Computed values

| Crystal | Symmetry | Functional | Result |
|---|---|---|---|
| Nb6CN5 | P-31m | PBEsol | c33 669.4 GPa; c44 193.4 GPa; Poisson's ratio from the Hill-averaged bulk and shear moduli 0.251; speed of sound (longitudinal, polycrystalline) 8.478 km/s; transverse acoustic velocity v_T in polycrystalline form 4.887 km/s; Debye temperature (elastic) 737.6 K |
| SrNi₂B₂N | No. 139 | HSE06 | c33 276.0 GPa; c44 86.12 GPa; Poisson's ratio from the Hill-averaged bulk and shear moduli 0.276; speed of sound (longitudinal, polycrystalline) 6.572 km/s; transverse acoustic velocity v_T in polycrystalline form 3.653 km/s; Debye temperature (elastic) 541.6 K |
| Hf₄Cr | No. 87 | r2SCAN | c33 221.6 GPa; c44 39.22 GPa; Poisson's ratio from the Hill-averaged bulk and shear moduli 0.366; speed of sound (longitudinal, polycrystalline) 3.481 km/s; transverse acoustic velocity v_T in polycrystalline form 1.601 km/s; Debye temperature (elastic) 197.8 K |
| BaMgAu₂In₂ | No. 164 | HSEsol | c33 80.51 GPa; c44 18.40 GPa; Poisson's ratio from the Hill-averaged bulk and shear moduli 0.356; speed of sound (longitudinal, polycrystalline) 3.118 km/s; transverse acoustic velocity v_T in polycrystalline form 1.476 km/s; Debye temperature (elastic) 168.5 K |
| BaMgAgGe₂ | No. 119 | PBEsol | c33 93.67 GPa; c44 50.04 GPa; Drude ħω_p (rms average over x, y and z) 4.059 eV; basal-plane Drude plasma energy ħω_p 4.185 eV; Drude plasma frequency for light polarized along c 3.795 eV; direction-averaged ρλ 22.01 10⁻¹⁶ Ω m² |
| Pd₂AuZn₃ | No. 123 | HSE06 | c33 164.3 GPa; c44 73.68 GPa; Poisson's ratio from the Hill-averaged bulk and shear moduli 0.336; speed of sound (longitudinal, polycrystalline) 4.228 km/s; transverse acoustic velocity v_T in polycrystalline form 2.100 km/s; Debye temperature (elastic) 286.0 K |
| LaRh3Al2 | P6/mmm | PBEsol | c33 264.3 GPa; c44 71.40 GPa; Drude ħω_p (rms average over x, y and z) 5.349 eV; basal-plane Drude plasma energy ħω_p 3.564 eV; Drude plasma frequency for light polarized along c 7.774 eV; direction-averaged ρλ 10.88 10⁻¹⁶ Ω m² |
| Hf₃ZrCl₈ | No. 160 | rVV10 | c33 44.43 GPa; c44 8.55 GPa; ω_max(Γ) of the simulation cell 313.0 cm-1; ΔH_mix relative to ZrCl₂ (R3m) and HfCl₂ (R3m) 0.078 meV per atom; Poisson's ratio from the Hill-averaged bulk and shear moduli 0.257 |